First-principles data

Crystal	Space group	System	Theory	Remark	Defect formation energy [eV]
ZnS	Cm	neutral S vacancy (site 3 of 5), 30-atom cell, S-rich	PBE	-	3.8
monoclinic ordered Zr0.4Ti0.6	Cm	neutral Ti vacancy (site 4 of 6), 30-atom cell, Ti-rich	PBEsol	-	1.9
rhombohedral ZrTiCN	R3m	neutral antisite N on the C sublattice, 28-atom cell, from the pure elements	r2SCAN	-	-1.9
C15 V2Zr	Fd-3m	neutral vanadium vacancy, 24-atom cell, V-rich	r2SCAN	-	2.0
YSc2In2N5	Cm	neutral Sc vacancy (site 2 of 2), 30-atom cell, from the pure elements	PBE	doubtful: it includes the strain energy of another functional's geometry	8.9
rhombohedral aluminum nitride	R-3m	neutral N vacancy, under +0.8% of biaxial strain in the (111) plane, 32-atom cell, N-rich	MACE-MPA-0 (machine-learned potential)	-	5.3
In2Ga2SSe3	P3m1	neutral Ga vacancy (site 2 of 2), 32-atom cell, from the pure elements	PET-MAD-S 1.6+D3(BJ) (machine-learned potential)	-	2.3
luzonite-type Ga0.75In0.25P	-	neutral Ga vacancy, 32-atom cell, from the pure elements	MACE-MPA-0 (machine-learned potential)	-	2.5
tetragonal InAlCdTe4	I-4	neutral Cd vacancy, 35-atom cell, from the pure elements	PBE	doubtful	2.4
rhombohedral ordered Mg0.5Zn0.5O	R-3m	neutral Zn vacancy, 52-atom cell, from the pure elements	r2SCAN	doubtful	5.6
trigonal ordered Sn0.25Si0.25Ge0.5	P3m1	neutral Ge vacancy (site 6 of 6), 36-atom cell, from the pure elements	r2SCAN	doubtful: it includes the strain energy of another functional's geometry	1.9
monoclinic ZnMg2O3	C2/m	neutral O vacancy (site 1 of 2), 36-atom cell, from the pure elements	MACE-MPA-0 (machine-learned potential)	-	6.1
cubic manganese hexafluorozirconate	-	neutral H interstitial, 32-atom cell, from the pure elements	optB88-vdW	doubtful: it includes the strain energy of another functional's geometry	2.0
KCu3O2	R-3m	neutral Cu interstitial, 24-atom cell, from the pure elements	PBE+D4	doubtful: it includes the strain energy of another functional's geometry	1.4
1T-titanium disulfide	-	neutral S interstitial, under +1% of biaxial strain in the (0001) plane, 27-atom cell, Ti-rich	LDA	-	3.8
ZrSnTe4	P2/m	neutral Te-on-Sn antisite, 24-atom cell, from the pure elements	PBE+D3(BJ)	-	0.6
trigonal Sn2GeSi9	P31m	neutral Ge interstitial, 36-atom cell, from the pure elements	revPBE	doubtful: it includes the strain energy of another functional's geometry	2.9
trigonal ordered Sn0.25Si0.75	P3m1	neutral Sn interstitial, 36-atom cell, Sn-rich	SevenNet-0 (machine-learned potential)	-	2.0
trigonal GeBi3SbTe7	P3m1	neutral Te interstitial, 36-atom cell, from the pure elements	r2SCAN+rVV10	doubtful	1.8
tetragonal ZrHfSi2O8	I-4m2	neutral Si vacancy (site 1 of 2), 36-atom cell, from the pure elements	PBE	doubtful: it includes the strain energy of another functional's geometry	14.3
monoclinic Zr5CN4	C2/m	neutral N vacancy (site 2 of 2), 30-atom cell, from the pure elements	PBEsol	-	3.4
CuPt-ordered GaP0.5As0.5	-	neutral P vacancy, 28-atom cell, from the pure elements	LDA	doubtful: it includes the strain energy of another functional's geometry	3.8
monoclinic SnSi11	Cm	neutral Si vacancy (site 9 of 11), 36-atom cell, Si-rich	PBE	-	3.4
monoclinic ordered PtGe0.375Si0.625	Pm	neutral Pt vacancy (site 1 of 6), 32-atom cell, from the pure elements	PET-OMat-S (machine-learned potential)	-	1.8
Ta3TiC4	Pm-3m	neutral Ti-on-Ta antisite, 32-atom cell, from the pure elements	BLYP	doubtful: it includes the strain energy of another functional's geometry	-1.0
monoclinic GeSiN2O	Cm	neutral N vacancy (next to 1 Ge and 2 Si), 30-atom cell, from the pure elements	PBE	doubtful: it includes the strain energy of another functional's geometry	4.1
rhombohedral SnSi3CGe3	R3m	neutral Ge vacancy, 32-atom cell, from the pure elements	PBE	-	0.8
TiZrS4	P3m1	neutral S vacancy (site 3 of 4), 24-atom cell, from the pure elements	PBE+D3(BJ)	-	2.6
monoclinic Cu5Ag3O4	Cm	neutral O vacancy (next to 2 Cu), 24-atom cell, from the pure elements	MACE-MPA-0 (machine-learned potential)	-	2.0
monoclinic ordered AlP0.4As0.6	Cm	neutral As vacancy (site 1 of 3), 30-atom cell, from the pure elements	PBE+D3	doubtful: it includes the strain energy of another functional's geometry	3.9
trigonal Ge3Si2C	P3m1	neutral C vacancy, 24-atom cell, from the pure elements	PBEsol	-	-2.3
Mo2Ta2CN3	P3m1	neutral N vacancy (site 2 of 3), 32-atom cell, from the pure elements	PBE	-	3.1